DFT results

compound & symmetry & method & real relative permittivity (n² − k²) at 633 nm & imaginary relative permittivity (2nk) at 633 nm \\
\hline
GaAuSr$_{2}$P & P2$_{1}$/m, monoclinic & r2SCAN+rVV10 & 6.7 & 6.4 \\
BaPt2Ga & R-3m & DFT-r2SCAN & -4.3 & 9.7 \\
SrLaIr & P21/m & DFT-r2SCAN & 1.1 & 8.7 \\
CoLa$_{2}$B$_{10}$ & Pbam, orthorhombic & DFT-r2SCAN & 7.8 & 12 \\
TiPo & P6$_{3}$/mmc, hexagonal & DFT-r2SCAN & 7.2 & 7.6 \\
NbNiCu & P6/mmm & DFT-r2SCAN & 7.1 & 30 \\
VRh2Zn & P4/mmm & DFT-r2SCAN & 4.5 & 36 \\
Al$_{3}$Zn$_{5}$Dy & I4/mmm, tetragonal & DFT-r2SCAN & -12 & 34 \\
RhCr$_{2}$B$_{2}$ & Immm, orthorhombic & DFT-r2SCAN & 17 & 24 \\
BaPd2GeSe4 & I-42m & r2SCAN+rVV10 & 1.2 & 7.9 \\
La$_{3}$Sb$_{2}$S & Immm, orthorhombic & r2SCAN+rVV10 & 8.5 & 6.9 \\
InPt$_{2}$Ti$_{2}$ & P4/mbm, tetragonal & DFT-r2SCAN & 0.84 & 26 \\